[TASK] interstitial hydrogen near the interface between amorphous La2O3 and the underlying amorphous SiO2, inside the amorphous La2O3 film, 4.0 Å off interface 1, +1 state bonded to 1 lanthanum and 1 oxygen, -1 state bonded to 3 lanthanum (remark: one site in one model; includes a wider rearrangement of the stack; the same calculation in HSE06 missed its lab check): ε(+1/-1) − E_VBM, a-La2O3 = 2.73 eV